* Al2 Ba1 O4 (No. 5), uniaxial [001] strain of -2.4%: HISS theoretical direct band gap 6.934 eV; vs experimental value: unstrained Al2 Ba1 O4 (P63): band gap 5.8 eV (approximate)
* Au3SF2 (Immm), +1.6% uniaxial strain along [100]: r2SCAN+D3(BJ)-ATM average DOS within approximately ±0.2 eV of the Fermi level 0.220 states/eV per atom, total energy per atom referenced to zero strain 0.903 meV per atom, uniaxial stress σ (positive in tension) 1.101 GPa
* AlBN2 (Pmn21), at 8 GPa: LAK average volume per atom 8 Å³ per atom
* Na2ZnSiS4 (I-4): PBEsol elastic constant C33 31.02 GPa, elastic constant C44 22.45 GPa, polycrystalline Poisson's ratio ν (Hill average) 0.383, polycrystalline longitudinal elastic wave velocity v_l 4.357 km/s, polycrystalline transverse sound velocity 1.898 km/s, Debye temperature Θ_D from the average sound velocity 228.8 K